OH-terminated m-HfO2(-111) (terminal OH: 2.3 nm⁻², bridging OH: 2.3 nm⁻²), O atom (in C2H3O2; bonded to C, and to Hf of the surface; one of 2 alike) of reacted acetic acid (split into C2H3O2 (on Hf) and H (on O)), areal coverage of 0.76 per square nanometer by r2SCAN ΔSCF on r2SCAN+rVV10 geometries (remark: not checked against measurements; other products may be lower) -> O 1s CLS vs. C-bonded O in gas-phase AcOH -0.96 eV, initial-state contribution to the oxygen 1s chemical shift from oxygen bonded to carbon in AcOH vapour 0.88 eV, O 1s final-state shift (screening part only) vs. C-bonded O in AcOH(g) -1.84 eV
gaseous Mo(CO)4(PH3)⁻, anion of: tetracarbonyl(phosphine)molybdenum by ωB97M-V//ωB97X-D3(BJ) -> ground-state 2S + 1 value 2
diamond cubic Si [Fd-3m], H–Pd complex (H_i–Pd_Si), charge 0, C1 symmetry, local vibrational mode: the highest of 2, mainly a stretch of Pd-H by r2SCAN meta-GGA -> harmonic frequency 1664 cm^-1, harmonic frequency calculated in the 64-atom host supercell with one k-point 1620 cm^-1, wavenumber ν̃ in the harmonic approximation for ²H on the defect's H site 1182 cm^-1
an isolated pair of neutral V and Pt atoms, lowest electronic state found, relative to the separate atoms by scalar-relativistic PBE0 (remark: not checked against measurements; lacks spin-orbit coupling, which matters here) -> interatomic potential at 1.6 Å 3.284 eV, interatomic potential at 1.8 Å -1.543 eV, interatomic potential at 2 Å -3.124 eV
molecule of O2 occupying an interstice of the amorphous InGaZnO4 network, void-adjacent site, q = 0 geometry: triplet O2, d(O–In) = 2.62 Å, no metal bond on the second O, E_F = E_CBM, referenced to gas-phase O2 by HSE06 (relaxed in HSE06) (remark: a learned potential made the glass; not checked against measurements, and a related check on crystals missed; without dispersion; one site in one model) -> charged-state formation energy (q = 0) 0.77 eV, charged-state formation energy (q = -1) 0.10 eV
regular Si-O bond near the interface of orthorhombic Hf0.5Zr0.5O2(100) on amorphous SiO2, 0.6 Å into the amorphous SiO2 from interface 1, total charge 0, reaction: among the atoms of Si-O + H2O, a step that breaks Hf-O, Hf-O and O-H and forms Hf-O and O-H by r2SCAN meta-GGA (remark: one path at one site in one model; a more direct path may be much lower; not checked against measurements) -> activation energy of the forward reaction 1.84 eV, E_TS − E_FS 0.35 eV
interstitial H near the interface of SiO2 on Si(001) (model 2), 5.3 Å into the amorphous SiO2 from interface 1, bonded to 1 O at charge +1, bonded to 1 Si at charge -1 by r2SCAN meta-GGA (remark: one site in one model; shallow levels aren't counted; its depth differs with its charge) -> charge state of lowest formation energy with E_F at the silicon valence band edge 1 e, stable charge state with the Fermi level at the conduction band minimum of Si -1 e
clean TiN(100), reaction [C2H3O2]* + MoO2Cl2 → Cl* + [C2H3O2]MoO2Cl* at a full inhibitor layer of acetic acid (bound by AcOH → C2H3O2* + ½ H2; 5.6 per nm²), 1.78 nm² supercell by optB88-vdW//r2SCAN+rVV10 (remark: not checked against measurements; in the adsorbed product the ligand only bridges to the surface) -> E(adsorbed products) − E(separated reactants) -0.05 eV